{"compound": "adsorbate-free anatase TiO2(101)", "system": "ordered monolayer of the thiol C6H5F9S (R-SH → RS* + H*, R = 1H,1H,2H,2H-perfluorohexyl, H* on a surface anion), 2.07 molecules per nm², 2 per cell", "method": "optB88-vdW on rev-vdW-DF2 geometries", "remark": "not checked against measurements; protons moved, so the layer isn't quite the equation's product", "reaction energy per molecule (from the uncoated surface and the gas, negative if favourable) [eV]": -1.60}
{"compound": "clean Pt(111) single-crystal surface", "system": "ordered monolayer of the alkyne C10H18 (R-C≡CH → RCC* + ½ H2, R = octyl), 5 molecules per nm², 1 per cell", "method": "optB88-vdW on rev-vdW-DF2 geometries", "remark": "not checked against measurements", "reaction energy per molecule (from the uncoated surface and the gas, negative if favourable) [eV]": -1.95}
{"compound": "pristine GaN(10-10)", "system": "ordered monolayer of the sulfonic acid C10H5F17O3S (R-SO3H → RSO3* + H*, R = 1H,1H,2H,2H-perfluorodecyl, H* on a surface anion), 3.04 molecules per nm², 1 per cell", "method": "rev-vdW-DF2", "remark": "not checked against measurements", "reaction energy per molecule (from the uncoated surface and the gas, negative if favourable) [eV]": -4.48, "reaction energy per area (from the uncoated surface and the gas, negative if favourable) [eV/nm²]": -13.6}
{"compound": "bare RuO2(110)", "system": "ordered monolayer of the amine C12H27N (R-NH2 → RNH2*, R = dodecyl), 5.1 molecules per nm², 2 per cell", "method": "optB88-vdW on rev-vdW-DF2 geometries", "remark": "not checked against measurements; r2SCAN+rVV10's magnetism here may be an artefact; not every molecule is bonded to the surface; without spin, though the layer may be magnetic", "reaction energy per molecule (from the uncoated surface and the gas, negative if favourable) [eV]": -2.75}
{"compound": "clean Ir(111) single-crystal surface", "system": "ordered monolayer of the alkyne C20H38 (R-C≡CH → RCC* + ½ H2, R = octadecyl), 5.24 molecules per nm², 1 per cell", "method": "optB88-vdW on rev-vdW-DF2 geometries", "remark": "not checked against measurements; a thicker slab probably binds a little more strongly", "reaction energy per molecule (from the uncoated surface and the gas, negative if favourable) [eV]": -3.25}
{"compound": "pristine MgO(100)", "system": "ordered monolayer of the carboxylic acid C7H6O2 (R-COOH → RCOO* + H*, R = phenyl, H* on a surface anion), 3.25 molecules per nm², 2 per cell", "method": "rev-vdW-DF2", "remark": "not checked against measurements", "reaction energy per molecule (from the uncoated surface and the gas, negative if favourable) [eV]": -1.68, "reaction energy per area (from the uncoated surface and the gas, negative if favourable) [eV/nm²]": -5.5}
{"compound": "bare rutile SnO2(110)", "system": "ordered monolayer of the carboxylic acid C12H25NO2 (R-COOH → RCOO* + H*, R = 11-aminoundecyl, H* on a surface anion), 3.11 molecules per nm², 2 per cell", "method": "BEEF-vdW on rev-vdW-DF2 geometries", "remark": "not checked against measurements; sensitive to the slab's thickness", "reaction energy per molecule (from the uncoated surface and the gas, negative if favourable) [eV]": -2.82}
{"compound": "clean Al(111) single-crystal surface", "system": "ordered monolayer of the amine C12H27N (R-NH2 → RNH2*, R = dodecyl), 3.63 molecules per nm², 1 per cell", "method": "BEEF-vdW on rev-vdW-DF2 geometries", "remark": "not checked against measurements; a thicker slab binds a little more weakly", "reaction energy per molecule (from the uncoated surface and the gas, negative if favourable) [eV]": -1.31}
{"compound": "clean wurtzite ZnO(10-10) slab", "system": "ordered monolayer of the alcohol C12H26O (R-OH → RO* + H*, R = dodecyl, H* on a surface anion), 2.98 molecules per nm², 1 per cell", "method": "optB88-vdW on rev-vdW-DF2 geometries", "remark": "not checked against measurements", "reaction energy per molecule (from the uncoated surface and the gas, negative if favourable) [eV]": -2.74}
{"compound": "clean Re(0001) single-crystal surface", "system": "ordered monolayer of the thiol C18H38S (R-SH → RS* + ½ H2, R = octadecyl), 4.36 molecules per nm², 2 per cell", "method": "optB88-vdW on rev-vdW-DF2 geometries", "remark": "not checked against measurements", "reaction energy per molecule (from the uncoated surface and the gas, negative if favourable) [eV]": -4.05}
{"compound": "clean Ag(111) single-crystal surface", "system": "ordered monolayer of the sulfonic acid C12H26O3S (R-SO3H → RSO3* + ½ H2, R = dodecyl), 3.97 molecules per nm², 2 per cell", "method": "rev-vdW-DF2", "remark": "not checked against measurements", "reaction energy per molecule (from the uncoated surface and the gas, negative if favourable) [eV]": -1.72, "reaction energy per area (from the uncoated surface and the gas, negative if favourable) [eV/nm²]": -6.8, "work function of the uncoated surface [eV]": 4.80}
{"compound": "bare TiC(100)", "system": "ordered monolayer of the phosphonic acid C12H27O3P (R-PO(OH)2 → RPO3H* + ½ H2, R = dodecyl), 3.57 molecules per nm², 1 per cell", "method": "r2SCAN+rVV10 on rev-vdW-DF2 geometries", "remark": "not checked against measurements", "reaction energy per molecule (from the uncoated surface and the gas, negative if favourable) [eV]": -2.87, "work function of the uncoated surface [eV]": 4.56}
{"compound": "clean Cu(110) single-crystal surface", "system": "ordered monolayer of the carboxylic acid C9H18O2 (R-COOH → RCOO* + ½ H2, R = octyl), 5.58 molecules per nm², 1 per cell", "method": "rev-vdW-DF2", "remark": "not checked against measurements; a thicker slab binds a little more weakly", "reaction energy per molecule (from the uncoated surface and the gas, negative if favourable) [eV]": -1.70, "reaction energy per area (from the uncoated surface and the gas, negative if favourable) [eV/nm²]": -9.5}
{"compound": "pristine ZrN(100)", "system": "ordered monolayer of the carboxylic acid C7H6O2 (R-COOH → RCOO* + ½ H2, R = phenyl), 3.18 molecules per nm², 1 per cell", "method": "rev-vdW-DF2", "remark": "not checked against measurements", "reaction energy per molecule (from the uncoated surface and the gas, negative if favourable) [eV]": -3.16, "reaction energy per area (from the uncoated surface and the gas, negative if favourable) [eV/nm²]": -10.1, "work function of the uncoated surface [eV]": 2.73}
{"compound": "clean Au(111) single-crystal surface", "system": "ordered monolayer of the alkyne C6H10 (R-C≡CH → RCC* + ½ H2, R = butyl), 4.58 molecules per nm², 1 per cell", "method": "BEEF-vdW on rev-vdW-DF2 geometries", "remark": "not checked against measurements; without the herringbone reconstruction", "reaction energy per molecule (from the uncoated surface and the gas, negative if favourable) [eV]": 0.44, "work function of the uncoated surface [eV]": 5.34}
{"compound": "clean Rh(111) single-crystal surface", "system": "ordered monolayer of the phosphonic acid C10H6F17O3P (R-PO(OH)2 → RPO3H* + ½ H2, R = 1H,1H,2H,2H-perfluorodecyl), 3.22 molecules per nm², 2 per cell", "method": "optB88-vdW on rev-vdW-DF2 geometries", "remark": "not checked against measurements", "reaction energy per molecule (from the uncoated surface and the gas, negative if favourable) [eV]": -2.56}